| compound | system | theory | remark | result |
|---|---|---|---|---|
| freestanding HfO₂ membrane with (101) faces and 8 cation layers, derived from the polar oIII polymorph (Pca2_1) | without surface passivation, polar axis along [001] | r²SCAN+rVV10 | not checked against measurements; it may have no barrier to the lower form; only metastable | mean bond length of O bound to 2 cations (at the polarization's negative face) 1.98 Å; mean Bader charge of O bound to 2 cations (at the polarization's negative face) -1.24 e; mean bond length of O bound to 3 cations (at the polarization's negative face) 2.12 Å; mean Bader charge of O bound to 3 cations (at the polarization's negative face) -1.30 e |
| freestanding ZrO₂ membrane with (101) faces and 12 cation layers, derived from the polar oIII polymorph (Pca2_1) | P along c, adsorption of 1 OH⁻ on the P+ surface and 1 H⁺ on the P− surface per 37 Å² | r²SCAN+rVV10 | not checked against measurements | mean bond length of O bound to 2 cations (at the polarization's positive face) 2.03 Å; mean Bader charge of O bound to 2 cations (at the polarization's positive face) -1.28 e; mean bond length of O bound to 3 cations (at the polarization's positive face) 2.18 Å; mean Bader charge of O bound to 3 cations (at the polarization's positive face) -1.33 e; mean bond length of OH bound to 2 cations (at the polarization's positive face) 2.23 Å; mean Bader charge of OH bound to 2 cations (at the polarization's positive face) -0.71 e |
| a free-standing (011) film of 8 cation layers cut from polar orthorhombic (Pca21) Hf0.5Zr0.5O2 | polar axis c, Hf and Zr in alternate planes, with 1 × (O²⁻ added on the positive face and O²⁻ taken off on the negative face) per 37 Å² cell | r²SCAN+rVV10 | not checked against measurements; it may have no barrier to the lower form; only metastable | mean bond length of O bound to 2 cations (at the polarization's negative face) 2.05 Å; mean Bader charge of O bound to 2 cations (at the polarization's negative face) -1.33 e; mean bond length of O bound to 3 cations (at the polarization's negative face) 2.12 Å; mean Bader charge of O bound to 3 cations (at the polarization's negative face) -1.32 e |
| free-standing GeO₂(100) thin film (rutile, P42/mnm, 6 cation layers) | without adsorbed species | r²SCAN+rVV10 | not checked against measurements | mean bond length of O bound to 2 cations (at the surface) 1.81 Å; mean Bader charge of O bound to 2 cations (at the surface) -1.17 e; mean bond length of O bound to 3 cations (at the surface) 1.93 Å; mean Bader charge of O bound to 3 cations (at the surface) -1.27 e |